Calculated properties

r2SCAN+rVV10 gives CsIBrF (I4/mmm, No. 139) a mixing energy relative to CsI₂F and CsBr₂F in the P4/mmm structure of -14.35 meV atom⁻¹. DFT-r2SCAN gives Cs2IBr3F2 (I4mm) a mixing energy relative to CsI₂F and CsBr₂F in the P4/mmm structure of -25.44 meV atom⁻¹.